Q: What does ωB97M-V//ωB97X-D3(BJ) give for the reaction CuHF(g) + e⁻ → CuF⁺(g) + H(g) + 2e⁻ (remark: not checked against measurements)?
A: The thermochemical threshold E$_{th}$(0 K) is 12.25 eV.

Q: What does r2SCAN-D4//ωB97X-D3(BJ) give for the gas-phase ion-pair formation e⁻ + ZrCp(OH)2 → Zr(OH)2⁺ + Cp⁻ + e⁻ (remark: not checked against measurements)?
A: The thermochemical threshold E$_{th}$(0 K) is 8.84 eV.

Q: What does ωB97M-V//ωB97X-D3(BJ) give for the gas-phase ion-pair formation e⁻ + HfCl2(OtBu) → HfCl(OtBu)⁺ + Cl⁻ + e⁻ (remark: not checked against measurements)?
A: The thermochemical threshold E$_{th}$(0 K) is 8.23 eV.

Task: estimate the r2SCAN-D4//ωB97X-D3(BJ) result for the polar dissociation of an isolated P(SH)$_{2}$ molecule to P(SH)⁺ and SH⁻ by electron impact (remark: not checked against measurements).
Answer: thermochemical threshold E$_{th}$(0 K) 8.91 eV

Task: estimate the CCSD(T)//ωB97X-D3(BJ) result for the gas-phase electron-impact dissociative ionization GaH(NH$_{2}$)$_{2}$ + e⁻ → NH$_{2}$⁺ + GaH(NH$_{2}$) + 2e⁻ (remark: not checked against measurements).
Answer: thermochemical threshold E$_{th}$(0 K) 15.06 eV

Q: What does PBE0-D3(BJ)//ωB97X-D3(BJ) give for the gas-phase dissociative ionization e⁻ + SiH2(NEt2) → SiH2 + NEt2⁺ (rearranged) + 2 e⁻ (remark: not checked against measurements)?
A: The thermochemical threshold E$_{th}$(0 K) is 8.19 eV.

Task: estimate the ωB97M-V//ωB97X-D3(BJ) result for the gas-phase dissociative electron attachment e⁻ + TaMe → Ta + CH3⁻ (remark: not checked against measurements; an atom's spin-orbit lowering may be too small).
Answer: thermochemical threshold E$_{th}$(0 K) 2.42 eV

Task: estimate the r2SCAN-D4//ωB97X-D3(BJ) result for the gas-phase ion-pair formation e⁻ + ZnMe(NEtMe) → Zn(NEtMe)⁺ + CH3⁻ + e⁻ (remark: not checked against measurements).
Answer: thermochemical threshold E$_{th}$(0 K) 10.23 eV